Computed values

Formula; Space group; Theory; Result
PdTiZr; No. 129; MACE-MPA-0 (machine-learned potential); "elastic modulus C44 47.75 GPa; ν (Hill average) 0.369; longitudinal sound velocity vl (polycrystalline) 4.766 km/s; isotropic aggregate VS 2.170 km/s; ΘD (elastic) 277.0 K"
PdPtY2; No. 225; DFT-PBEsol; "elastic modulus C44 38.60 GPa; ħω_p (directional average) 5.926 eV; orientationally averaged ρλ figure of merit 10.01 10⁻¹⁶ Ω m²; ν (Hill average) 0.347; longitudinal sound velocity vl (polycrystalline) 4.108 km/s; isotropic aggregate VS 1.989 km/s"
VTiGe; P-62m; MACE-MPA-0 (machine-learned potential); "elastic modulus C44 94.81 GPa; ν (Hill average) 0.307; longitudinal sound velocity vl (polycrystalline) 6.306 km/s; isotropic aggregate VS 3.327 km/s; ΘD (elastic) 446.7 K"
CoGaSn; F-43m; DFT-PBEsol; "elastic modulus C44 44.76 GPa; ν (Hill average) 0.334; longitudinal sound velocity vl (polycrystalline) 4.705 km/s; isotropic aggregate VS 2.348 km/s; ΘD (elastic) 306.7 K"
Ga2O6Sr3; No. 139; SevenNet-0 (machine-learned potential); "elastic modulus C44 52.97 GPa; ν (Hill average) 0.302"
AgHfSn2; No. 123; PET-OMAD-S (machine-learned potential); "elastic modulus C44 34.71 GPa; ν (Hill average) 0.373"
BaF3Fr; No. 161; PET-MAD-S 1.6 (machine-learned potential); "elastic modulus C44 10.35 GPa; highest phonon frequency at q = 0 for the cell used in the calculation 393.6 cm⁻¹; ν (Hill average) 0.372; longitudinal sound velocity vl (polycrystalline) 2.847 km/s; isotropic aggregate VS 1.284 km/s; ΘD (elastic) 145.7 K"
Ag2Cl6PbSn; No. 146; DFT-PBEsol; "elastic modulus C44 5.35 GPa; highest phonon frequency at q = 0 for the cell used in the calculation 223.1 cm⁻¹; ν (Hill average) 0.436; longitudinal sound velocity vl (polycrystalline) 2.700 km/s; isotropic aggregate VS 0.910 km/s; ΘD (elastic) 103.2 K"
IrRh; No. 166; PET-OMAD-S (machine-learned potential); "elastic modulus C44 206.2 GPa; ν (Hill average) 0.231; longitudinal sound velocity vl (polycrystalline) 5.944 km/s; isotropic aggregate VS 3.516 km/s; ΘD (elastic) 483.8 K"
RhTiZr2; No. 123; PET-OMat-S (machine-learned potential); "elastic modulus C44 52.57 GPa; ν (Hill average) 0.349; longitudinal sound velocity vl (polycrystalline) 4.894 km/s; isotropic aggregate VS 2.359 km/s; ΘD (elastic) 296.2 K"
AsNa2Rb; No. 225; DFT-PBEsol; "elastic modulus C44 9.64 GPa; ν (Hill average) 0.283; longitudinal sound velocity vl (polycrystalline) 3.321 km/s; isotropic aggregate VS 1.826 km/s; ΘD (elastic) 204.2 K"
Al3Mn5; No. 229; DFT-PBEsol; "elastic modulus C44 144.2 GPa; largest local magnetic moment (spin contribution) 1.594 μB; ν (Hill average) 0.317"
BiCaO6SbSr; No. 146; SevenNet-0 (machine-learned potential); "elastic modulus C44 51.46 GPa; highest phonon frequency at q = 0 for the cell used in the calculation 636.2 cm⁻¹; ν (Hill average) 0.311; longitudinal sound velocity vl (polycrystalline) 5.468 km/s; isotropic aggregate VS 2.865 km/s; ΘD (elastic) 387.7 K"
LiTaO2; P63/mmc; PET-OMat-S+D3(BJ) (machine-learned potential); "elastic modulus C44 54.48 GPa; highest phonon frequency at q = 0 for the cell used in the calculation 674.1 cm⁻¹; ν (Hill average) 0.233; longitudinal sound velocity vl (polycrystalline) 5.497 km/s; isotropic aggregate VS 3.242 km/s; ΘD (elastic) 507.7 K"
C2GeHf4S; No. 187; PET-OMat-S (machine-learned potential); "elastic modulus C44 121.8 GPa; ν (Hill average) 0.230; longitudinal sound velocity vl (polycrystalline) 5.106 km/s; isotropic aggregate VS 3.025 km/s; ΘD (elastic) 400.1 K"
AuGaHf; No. 216; DFT-PBEsol; "elastic modulus C44 72.64 GPa; ν (Hill average) 0.321; longitudinal sound velocity vl (polycrystalline) 4.119 km/s; isotropic aggregate VS 2.117 km/s; ΘD (elastic) 260.7 K"